[r2SCAN+rVV10] Tl₃In₄GaI₈ (space group R3̄m): formation energy = -0.52 eV per atom
[r²SCAN] Pd₄GaSn₂ (space group P1): calculated bandgap energy = 0.00 eV
[r²SCAN] Ag₂CoTi₂S₆ (space group C2/m): titanium electric field gradient (Vzz) = 3.56 ×10²¹ V/m², η of the EFG at Ti = 0.26, Ti quadrupolar coupling constant CQ (absolute value) = 21.2 MHz, position of the highest-frequency peak in the titanium NQR spectrum = 4.52 MHz
[r²SCAN] Au4In3Sn3 (space group P3m1): minimum Au–In interatomic distance = 2.78 Å, minimum Au–Sn interatomic distance = 2.79 Å
[HSE] KVO₂F₂ (space group P2₁/m): calculated minimum vertical gap between the valence and conduction bands = 3.88 eV, calculated band gap including spin-orbit coupling = 3.54 eV
[HSE] Ta9NbO25 (space group I-4): calculated bandgap energy = 4.39 eV
[r²SCAN] Rb₃H₃As₂O₈ (space group P1): number of 4p electrons per arsenic atom in filled states = 1.2, As 4p-band center vs. VBM (occupied states) = -4.17 eV, number of 2p electrons per oxygen atom in filled states = 5.0, O 2p-band center vs. VBM (occupied states) = -2.04 eV
[r²SCAN] LiLaNpO₅ (space group C2/c): minimum Li–O interatomic distance = 1.96 Å, minimum Np–O interatomic distance = 1.98 Å, minimum La–O interatomic distance = 2.36 Å
[r2SCAN+rVV10] C6H8O4Zn (space group P-1): G-modulus = 10.6 GPa, Young's modulus E = 27.2 GPa, Poisson's ratio σ = 0.28, crystallographic density Dx = 2.01 g/cm^3, bulk modulus = 19.0 GPa, universal anisotropic index = 2.1
[r2SCAN+rVV10] C₂₆H₄₂Cl₄N₄O (space group P1): energy above the convex hull = 144 meV per atom, atomisation energy per atom = 4.45 eV per atom, crystallographic density Dx = 1.39 g/cm^3
[r²SCAN] Mg5AgGa4 (space group P4/mmm) (remark: metallic, and in good metals electrons carry most of the heat): K/G = 4.87, longitudinal acoustic velocity = 3.98 km/s, sound velocity vT (shear mode) = 1.60 km/s, average speed of sound = 1.81 km/s, θD = 203 K, amorphous limit of the lattice thermal conductivity = 0.57 W/mK
[r²SCAN] Cu₂NiO₂ (space group C2/c): antiferromagnetic ordering temperature = 38 K, magnetic ordering temperature in the mean-field approximation = 72 K, θCW = 48 K, spin-wave bandwidth = 35 meV, maximum magnon velocity v_max = 2.9 km/s, lowest magnon velocity = 1.5 km/s